DFT results

Crystal  System  Theory  Remark  Specific resistance added to the clean boundary's [fΩ m²]  Specific resistance [fΩ m²]  Mean electron reflection probability (incident from the (8 -9 1 5) grain) [%]  Mean electron reflection probability (incident from the (4 -3 -1 -15) grain) [%]  Landauer conductance per area [×10¹⁵ S/m²]
86° asymmetric grain boundary (8 -9 1 5)/(4 -3 -1 -15) containing C solute atoms in close-packed hexagonal Ru  lowest-energy solute arrangement identified, 7.72 per nm²  PBEsol + Landauer transport  the same calculation in r2SCAN missed its lab check on pure metals' clean boundaries; the solute changed the boundary's structure; a lower structure may exist  0.042  0.858  55.5  61.2  0.6799